DFT results

Formula & Symmetry & Theory & Result \\
\hline
Ni$_3$Cu intermetallic & No. 187 & r2SCAN & stiffness coefficient c$_{11}$ 329 GPa; stiffness coefficient c$_{12}$ 158 GPa; stiffness coefficient c$_{13}$ 112 GPa; stiffness coefficient c$_{33}$ 354 GPa; stiffness coefficient c$_{44}$ 58.9 GPa \\
zirconium boride Zr$_2$B & No. 160 & r2SCAN & stiffness coefficient c$_{11}$ 261 GPa; stiffness coefficient c$_{12}$ 66.1 GPa; stiffness coefficient c$_{13}$ 61.4 GPa; stiffness coefficient c$_{33}$ 212 GPa; stiffness coefficient c$_{44}$ 29.9 GPa; stiffness coefficient c$_{14}$ 6.4 GPa \\
MoMn$_4$Al intermetallic & No. 216 & r2SCAN & stiffness coefficient c$_{11}$ 186 GPa; stiffness coefficient c$_{12}$ 45.7 GPa; stiffness coefficient c$_{44}$ 83.6 GPa \\
Ca$_4$Mg$_3$Cu$_2$ intermetallic & No. 12 & r2SCAN & stiffness coefficient c$_{44}$ 13.3 GPa; stiffness coefficient c$_{55}$ 14.6 GPa; stiffness coefficient c$_{66}$ 30.8 GPa; stiffness coefficient c$_{15}$ 3.2 GPa; stiffness coefficient c$_{25}$ 0.4 GPa; stiffness coefficient c$_{35}$ -2.0 GPa \\